[DFT-PBE] Ca₂Cu₆P₅ in I4/mmm, biaxially strained by +2% in the (001) plane (remark: doubtful): ⟨σ∥⟩ (tension positive) = 2.935 GPa